high-temperature clinoenstatite (MgSiO3) by optB88-vdW → hole mass (harmonic mean over directions) 3.284 m_e
YSc2AlN4 [Cm] by PBEsol (remark: doubtful: the gap is so narrow that the bands may be inverted) → hole mass (harmonic mean over directions) 0.419 m_e
tetragonal zinc manganese fluoride (ZnMnF4) [P4/mmm, tetragonal] by PBE (remark: doubtful) → hole mass (harmonic mean over directions) 3.892 m_e
hexagonal HfSiC2 [P63mc, hexagonal], (0001) biaxial strain, ε = +0.8% by PBEsol → hole mass (harmonic mean over directions) 0.431 m_e, energy relative to the unstrained cell 1.364 meV/atom, mean in-plane stress, positive in tension 2.111 GPa